## cubic In2O3, Ge(In)–Mg(In) center, charge +1, spin 1/2, on the In site with 6 O at a mean 2.18 Å and the In site with 6 O at a mean 2.19 Å, about C1 symmetry, nucleus: In with 6 O at 2.16 to 2.32 Å, 2.32 Å from the atom with the most spin
DD-PBE0 on HSE06 geometries results
remark: a lower, rearranged state exists; the isotropic part lacks core polarization
A_iso(¹¹⁵In): -54.5 MHz
anisotropic ¹¹⁵In hyperfine interaction constant b (A∥ = a + 2b): -2.05 MHz